Calculated properties

[r2SCAN+rVV10] AgHg2InTe4 in I-42m: minimum surface energy among terminations of the (001) plane = 0.231 J/m²
[r²SCAN] zincblende zinc(II) sulfide: minimum surface energy among terminations of the (001) plane = 0.796 J/m²
[optB86b-vdW] Y3N2 in R-3m, No. 166, face: (0 0 1): minimum surface energy among terminations of the (001) plane = 1.12 J/m², WF of the (001) termination with the lowest surface energy = 4.18 eV
[r²SCAN] anti-ThCr2Si2-type BiGd2O2, face: (0 0 1): minimum surface energy among terminations of the (001) plane = 0.94 J/m², WF of the (001) termination with the lowest surface energy = 4.73 eV
[r2SCAN+rVV10] kesterite ZnAg2SiSe4: minimum surface energy among terminations of the (001) plane = 0.495 J/m², WF of the (001) termination with the lowest surface energy = 5.83 eV
[r²SCAN] ThGeO4 (thorium germanate) in I4_1/a, No. 88: minimum surface energy among terminations of the (001) plane = 1.077 J/m²
[r²SCAN] Ti6ON in P-31c, No. 163, face: (0 0 1): minimum surface energy among terminations of the (001) plane = 1.95 J/m², WF of the (001) termination with the lowest surface energy = 3.99 eV
[r²SCAN] Tl3Pd2Gd3 in P-62m, No. 189, face: (0 0 1): minimum surface energy among terminations of the (001) plane = 0.80 J/m², WF of the (001) termination with the lowest surface energy = 4.04 eV
[r²SCAN] zincblende cadmium(II) sulfide in F-43m, No. 216: minimum surface energy among terminations of the (001) plane = 0.621 J/m²
[r2SCAN+rVV10] anti-bixbyite beryllium nitride: minimum surface energy among terminations of the (001) plane = 3.437 J/m²
[r2SCAN+rVV10] K2NiF4-type barium orthoplumbate: minimum surface energy among terminations of the (001) plane = 0.766 J/m²
[r²SCAN] Cd2KGe2 in I4/mmm, No. 139, face: (0 0 1): minimum surface energy among terminations of the (001) plane = 0.35 J/m², WF of the (001) termination with the lowest surface energy = 1.91 eV
[r2SCAN+rVV10] Hg2SnSiP4 in I-4, face: (0 0 1): minimum surface energy among terminations of the (001) plane = 0.72 J/m²